DFT results

With MACE-MPA-0+D3(BJ) (machine-learned potential), we obtain for Fe_Mo (site 2 of 2) in monoclinic WMo2S6 (Cm, monoclinic) (on 1 of 6 sublattice sites) a substitution energy of 2.28 eV.
Calculations on C substituting for N in HfWN2 (P-6m2) (1 in 18) with PBE yield a substitution energy of 0.42 eV.